First-principles data

- stannite Cu2CdSnSe4 [I-42m]: r²SCAN+SOC (remark: The undoped crystal's own electrons and holes change the coefficient by 10 μV/K or more up to 10¹⁹ per cm³ at 300 K, up to 10²⁰ at 600 K and up to 10²⁰ at 900 K, and the second set's often at heavier doping and lower temperature too. Those values, of which some even have their sign reversed, hang on the gap, and on giving electrons and holes the same relaxation time. r2SCAN can close a real gap) undoped carriers of each sign (300 K) 1.5e+18 per cm³, undoped carriers of each sign (600 K) 6.7e+18 per cm³, undoped carriers of each sign (900 K) 1.8e+19 per cm³
- Ta2Ni3S8 [Pbam, orthorhombic]: HSE06+SOC undoped carriers of each sign (600 K) 7.3e+15 per cm³, undoped carriers of each sign (900 K) 4.3e+17 per cm³